Simulation summary

When strontium titanium tantalum oxide (Sr$_{2}$TiTaO$_{6}$) (P$\bar{1}$) is calculated with r2SCAN+U, the electron mass (at 3° from [101]) is 0.49 m_e, the electron mass (at 3° from [10−1]) is 0.61 m_e and the electron mass (normal to the ac plane) is 2.7 m_e.